First-principles data

amorphous In-Ga-O with In:Ga = 2:1, O atom (neighbours Ga at 1.89 Å (which has 4 O), Ga at 1.93 Å (4 O), In at 2.17 Å (5 O), In at 2.56 Å (5 O); 1.69 Å from the defect) at an O vacancy (charge +2; the missing O was bonded to 3 In and 1 Ga; nearest metals In at 2.1 Å, Ga at 2.1 Å, In at 2.4 Å, In at 2.7 Å and Ga at 3.1 Å)
functional: r2SCAN with half a core hole
remark: such values missed their lab check; a learned potential made the glass
shift of the onset of the O K-edge absorption (relative to the same atom without the defect): 0.26 eV
shift of the centroid of the O K-edge absorption (relative to the same atom without the defect): -0.26 eV